DFT results

crystal; case; theory; remark; thermodynamic threshold (T = 0 K) [eV]
gas-phase dissociative ionization e⁻ + SiMe3(NC4H8) → SiMe2(NC4H8) + CH3⁺ + 2 e⁻; ligand: pyrrolidino; PBE0-D3(BJ)//ωB97X-D3(BJ); not checked against measurements; 13.70